DFT results

r²SCAN+rVV10 run on cubic Cr₃Ge (Pm-3n), vanadium at the chromium position, with 4.17% vanadium finished: mean density of states in a window of roughly ±0.4 eV centred on EF = 0.698 states/eV per atom
CHGNet 0.3.0 (machine-learned potential) run on Si₇C, two-dimensional structure (remark: doubtful: the cell and its end members may not have kept one structure) finished: energy of mixing E_mix from carbon and silicon in the same sheet form = 205.1 meV atom⁻¹
DFT (PBEsol) run on trigonal Sn₃S₂Se (P-3m1), neutral antisite sulfur on the selenium sublattice, periodic cell with 24 atoms finished: mean outward NN displacement Δr around the defect = -0.050 Å, maximum atomic displacement in the host lattice = 0.051 Å
DFT (PBEsol) run on cubic ordered SrTe₀.₇₅S₀.₂₅ (Pm-3m) finished: V/N = 33.9 A^3/atom
r²SCAN+D3(BJ) run on monoclinic WMoS₂Se₂ (Cm), two-dimensional structure, number of layers: 1 finished: cleaving energy = 0.43 J m-2
MACE-MPA-0 (machine-learned potential) run on trigonal Y₃C₂I (P-3m1), (11-20) surface, 7.5 Å thick film finished: surface energy = 1.11 J m-2
MS2 run on Ag3Au3Sn2 (P-6m2) (remark: doubtful) finished: mean density of states in a window of roughly ±0.4 eV centred on EF = 0.271 states/eV per atom
r2SCAN meta-GGA run on trigonal TaNb₂C₃ (P-3m1) finished: mean density of states in a window of roughly ±0.4 eV centred on EF = 0.328 states/eV per atom
DFT-LDA run on cubic Fe (Im-3m), (110) surface, 13.6 Å thick film finished: surface energy = 3.14 J m-2; vs experimental value: Fe (Im-3m): mean surface energy 1.95 J/m² (in ultra high vacuum or helium)
MACE-MPA-0 (machine-learned potential) run on tetragonal Pd₃Cu (I4/mmm), (100) surface, 5.7 Å thick film finished: surface energy = 1.52 J m-2
r²SCAN+D3(BJ) run on tetragonal Cu₂NF (P-4m2) finished: mean density of states in a window of roughly ±0.4 eV centred on EF = 0.343 states/eV per atom
rSCAN run on Zn3STe2 (P3m1), (11-20) surface, 6.2 Å film finished: conduction band minimum below the vacuum level = 3.66 eV
DFT (PBEsol) run on triclinic SnSiS₂Se₂ (P1) finished: V/N = 26.5 A^3/atom
HSE06@PBE run on cubic Tl₂SnCl₆ (Fm-3m), (111) surface, 17.8 Å thick film finished: computed bandgap = 3.77 eV
DFT (PBE) run on monoclinic WRu₃O₈ (P2/m) finished: mean density of states in a window of roughly ±0.4 eV centred on EF = 0.633 states/eV per atom
DFT (PBEsol) run on hexagonal NbMo₂CrN₄ (P-6m2), iron at the chromium position, 1/4 substitution (remark: doubtful: the run may have ended in a false, metastable or unconverged electronic or spin state) finished: mean density of states in a window of roughly ±0.4 eV centred on EF = 0.567 states/eV per atom, total spin magnetic moment of the cell = 0.010 μ_B, largest on-site spin moment = 0.003 μ_B
DFT (PBE) run on cubic MnS₂ (Pa-3) finished: lattice parameter along the a axis = 5.520 Å, mass density = 4.703 g/cc, mean NN distance = 2.283 Å, separation of the closest pair of atoms = 2.274 Å; vs experimental value: MnS2 (pyrite type (C2), Pa-3): density 3.465 g/cm³
PBE+U+D3(BJ) run on trigonal Cu₂InAlO₄ (P-3m1), (10-10) surface, 8.1 Å thick film finished: E_vac − E_VBM = 5.14 eV
DFT (PBEsol) run on tetragonal TiRhCu₂Al₈ (P422), neutral oxygen in an interstitial position, periodic cell with 24 atoms finished: maximum atomic displacement in the host lattice = 0.155 Å
PBE+D3(BJ) run on WSeS (P-3m1), sheet, 2 layers finished: cleaving energy = 0.57 J m-2
DFT (PBEsol) run on hexagonal MoRu (P-6m2), (11-20) surface, 5.5 Å thick film finished: surface energy = 3.03 J m-2
DFT-LDA run on TiRuSi, film, in (001) orientation,, ~7 Å thick, indexed on the ordered crystal's axes, outermost Si replaced by C finished: mean density of states in a window of roughly ±0.2 eV centred on EF = 0.711 states/eV per atom
DFT (PBEsol) run on alpha-PbO (P4/nmm), sheet, 2 layers finished: conduction band minimum below the vacuum level = 2.35 eV
DFT-LDA run on Ti2CN (R-3m), (11-20) surface, 4.5 Å film finished: work function = 3.92 eV
DFT (PBE) run on rhombohedral Ga₃Al₄P₇ (R3m), lead at the gallium position (site 3 of 3), 1/9 substitution (remark: doubtful: it includes the strain energy of another functional's geometry) finished: substitution energy = 2.23 eV
DFT (PBE) run on orthorhombic PtSi (Pnma), (001) surface, 11.8 Å film finished: work function = 4.73 eV; vs experimental value: PtSi (Pnma): work function 5.4 eV (300 K)
DFT (PBEsol) run on hexagonal LaGa₂ (P6/mmm), (11-20) surface, 10.7 Å thick film finished: mean NN distance = 2.764 Å, extent of the slab's atomic coordinates along the surface normal = 8.762 Å, separation of the closest pair of atoms = 2.466 Å
HSEsol run on monoclinic BaSnS₂ (P2₁/c) finished: computed bandgap = 2.31 eV; vs experimental value: band gap 2.4 eV (monoclinic)
optB88-vdW run on monoclinic In₃GaAs₂Sb₂ (Pm), tin at the antimony position (4-fold site), with 12.5% tin finished: mean density of states in a window of roughly ±0.4 eV centred on EF = 0.380 states/eV per atom
DFT (PBE) run on osbornite (TiN), (110) surface, 10.5 Å thick film finished: mean density of states in a window of roughly ±0.2 eV centred on EF = 0.478 states/eV per atom
LAK run on Tl3AsSe2S (Cm) finished: V/N = 32.4 A^3/atom
DFT (PBE) run on ZrTiN2 (R-3m), (10-10) surface, 5.4 Å film finished: mean density of states in a window of roughly ±0.2 eV centred on EF = 0.557 states/eV per atom